Calculated properties

MACE-MPA-0 (machine-learned potential) gives ZrTiCuIn (space group P4mm) (remark: without LO-TO splitting) a highest phonon wavenumber at q = 0 (without LO–TO splitting) of 197 cm-1.